DFT results

- RbLaO₂ [No. 194]: r²SCAN average volume of rubidium atoms by Bader partitioning 25.4 Å³, average volume of lanthanum atoms by Bader partitioning 19.5 Å³, average volume of oxygen atoms by Bader partitioning 17.1 Å³
- ScAuZn [No. 71]: r²SCAN average volume of scandium atoms by Bader partitioning 11.3 Å³, average volume of gold atoms by Bader partitioning 25.7 Å³, average volume of zinc atoms by Bader partitioning 16.4 Å³
- Ca₃Zn₂ [No. 136]: r²SCAN average volume of calcium atoms by Bader partitioning 19.2 Å³, average volume of zinc atoms by Bader partitioning 40.6 Å³
- K₃Ag₃Ta₂S₈ [No. 15]: r²SCAN+rVV10 average volume of potassium atoms by Bader partitioning 22.1 Å³, average volume of silver atoms by Bader partitioning 22.6 Å³, average volume of tantalum atoms by Bader partitioning 13.8 Å³, average volume of sulfur atoms by Bader partitioning 32.8 Å³
- Cu₂C₅NH₄SCl [No. 7]: r²SCAN average volume of nitrogen atoms by Bader partitioning 13.5 Å³, average volume of hydrogen atoms by Bader partitioning 6.6 Å³, average volume of copper atoms by Bader partitioning 15.2 Å³, average volume of carbon atoms by Bader partitioning 10.6 Å³, average volume of sulfur atoms by Bader partitioning 20.7 Å³, average volume of chlorine atoms by Bader partitioning 28.8 Å³
- Sc3Hf3TiN8 [R-3m]: r²SCAN average volume of scandium atoms by Bader partitioning 8.9 Å³, average volume of hafnium atoms by Bader partitioning 10.6 Å³, average volume of titanium atoms by Bader partitioning 7.2 Å³, average volume of nitrogen atoms by Bader partitioning 14.0 Å³
- Nb9Te8 [P1]: r²SCAN average volume of niobium atoms by Bader partitioning 16.6 Å³, average volume of tellurium atoms by Bader partitioning 32.9 Å³
- UVCl6 [C2/m]: r²SCAN+U+rVV10 average volume of uranium atoms by Bader partitioning 18.9 Å³, average volume of vanadium atoms by Bader partitioning 11.0 Å³, average volume of chlorine atoms by Bader partitioning 29.6 Å³
- Y₂ScAlN [No. 123]: r²SCAN average volume of yttrium atoms by Bader partitioning 16.7 Å³, average volume of scandium atoms by Bader partitioning 13.2 Å³, average volume of aluminum atoms by Bader partitioning 38.9 Å³, average volume of nitrogen atoms by Bader partitioning 15.3 Å³
- ordered Mg₀.₅Cd₀.₂₅Zn₀.₂₅S [No. 121]: r²SCAN average volume of magnesium atoms by Bader partitioning 6.3 Å³, average volume of cadmium atoms by Bader partitioning 20.4 Å³, average volume of zinc atoms by Bader partitioning 13.4 Å³, average volume of sulfur atoms by Bader partitioning 33.3 Å³
- Sc3Fe2Si3 [Cmcm]: r²SCAN average volume of scandium atoms by Bader partitioning 11.3 Å³, average volume of iron atoms by Bader partitioning 15.7 Å³, average volume of silicon atoms by Bader partitioning 20.9 Å³
- Y₂Rh₅ZnGe₂ [No. 127]: r²SCAN average volume of yttrium atoms by Bader partitioning 14.0 Å³, average volume of rhodium atoms by Bader partitioning 19.3 Å³, average volume of zinc atoms by Bader partitioning 13.8 Å³, average volume of germanium atoms by Bader partitioning 13.3 Å³
- TaNi6Ga [P-6m2]: r²SCAN average volume of tantalum atoms by Bader partitioning 12.5 Å³, average volume of nickel atoms by Bader partitioning 11.4 Å³, average volume of gallium atoms by Bader partitioning 11.2 Å³
- Ni₂B [No. 62]: r²SCAN average volume of nickel atoms by Bader partitioning 9.3 Å³, average volume of boron atoms by Bader partitioning 7.3 Å³
- LiI·H2O [Pmma]: r²SCAN+rVV10 average volume of lithium atoms by Bader partitioning 3.7 Å³, average volume of oxygen atoms by Bader partitioning 18.1 Å³, average volume of hydrogen atoms by Bader partitioning 2.5 Å³, average volume of iodine atoms by Bader partitioning 48.8 Å³
- CF₄ [No. 15]: r²SCAN+rVV10 average volume of carbon atoms by Bader partitioning 1.7 Å³, average volume of fluorine atoms by Bader partitioning 14.5 Å³
- C15H15NO8 [P-1]: r²SCAN+rVV10 average volume of carbon atoms by Bader partitioning 8.8 Å³, average volume of hydrogen atoms by Bader partitioning 5.9 Å³, average volume of oxygen atoms by Bader partitioning 15.7 Å³, average volume of nitrogen atoms by Bader partitioning 7.4 Å³
- Mg5ZnN4 [Pmmn]: r²SCAN average volume of magnesium atoms by Bader partitioning 5.4 Å³, average volume of zinc atoms by Bader partitioning 11.7 Å³, average volume of nitrogen atoms by Bader partitioning 20.7 Å³
- Ag₄SiSe₄ [No. 8]: r²SCAN average volume of silver atoms by Bader partitioning 20.2 Å³, average volume of silicon atoms by Bader partitioning 8.5 Å³, average volume of selenium atoms by Bader partitioning 29.1 Å³
- Ta₂Se [No. 129]: r²SCAN+rVV10 average volume of tantalum atoms by Bader partitioning 16.4 Å³, average volume of selenium atoms by Bader partitioning 23.7 Å³
- L12 Pt₃Ga [No. 221]: r²SCAN average volume of platinum atoms by Bader partitioning 16.5 Å³, average volume of gallium atoms by Bader partitioning 10.2 Å³
- BaPtAu11 [C2/m]: r²SCAN average volume of barium atoms by Bader partitioning 23.2 Å³, average volume of platinum atoms by Bader partitioning 18.1 Å³, average volume of gold atoms by Bader partitioning 19.3 Å³
- YRu₂Ga₃ [No. 63]: r²SCAN average volume of yttrium atoms by Bader partitioning 16.3 Å³, average volume of ruthenium atoms by Bader partitioning 19.9 Å³, average volume of gallium atoms by Bader partitioning 15.8 Å³
- Ag₂Br₂F [No. 62]: r²SCAN average volume of silver atoms by Bader partitioning 18.3 Å³, average volume of bromine atoms by Bader partitioning 30.0 Å³, average volume of fluorine atoms by Bader partitioning 15.1 Å³